First-principles data

Formula	Symmetry	Case	Theory	Remark	Result
CaMg$_{5}$Ga$_{2}$(100)	Immm	10.1 Å film	BLYP	doubtful	DOS within ~0.2 eV of E$_{F}$ 0.410 states/eV per atom
CoNiInSb	Pmma	-	r2SCAN+rVV10	-	ΔE$_{f}$ -0.05 eV atom⁻¹
CoPt7Ni6	C2/m	-	DFT-r2SCAN	-	DOS within ~0.4 eV of E$_{F}$ 0.969 states/eV per atom; spin polarization around the Fermi energy -58.78 %; largest on-site spin moment 2.224 Bohr magnetons
Ag$_{2}$SnSb	P2$_{1}$/m	-	r2SCAN-L	-	DOS within ~0.4 eV of E$_{F}$ 0.370 states/eV per atom
RhAsP	P21/c	(001) surface, 5.5 Å film	DFT-r2SCAN	-	nearest-neighbor distance averaged over all atoms 2.267 angstrom; z$_{max}$ − z$_{min}$ of the slab's atomic positions 3.559 angstrom; minimum interatomic distance 2.218 angstrom
SrPdIn$_{4}$	P2$_{1}$/m	lanthanum replacing strontium, 1 in 4	SG4	-	DOS within ~0.4 eV of E$_{F}$ 0.387 states/eV per atom
CoPd$_{3}$PtNi$_{4}$	Fmm2	-	DFT-HSE06	doubtful: it includes the strain energy of another functional's geometry	CoPt$_{4}$Ni$_{4}$–CoPd$_{4}$Ni$_{4}$ mixing energy (I4/mmm endmembers as reference) -4.290 meV per atom
tetragonal SrCuO$_{2}$	-	rhodium replacing strontium, 1 in 8	DFT-HSE06	-	DOS within ~0.4 eV of E$_{F}$ 0.146 states/eV per atom
Li2O	P42/mnm	(001) surface, 10.7 Å film	r2SCAN+D4	-	IP 5.04 eV
Y4SiGeTe2	P2/m	Bi substituting for Te (site 1 of 2), 1 in 8	DFT-r2SCAN	-	substitution energy 1.86 eV
BaBi$_{2}$O$_{4}$	R$\bar{3}$m	freestanding sheet, 1 layer	HISS	-	calculated smallest direct gap 4.713 eV; orientationally averaged effective hole mass (harmonic average) 0.648 mₑ
MnNiN$_{2}$	I$\bar{4}$2d	-	DFT-PBEsol	-	DOS within ~0.2 eV of E$_{F}$ 0.705 states/eV per atom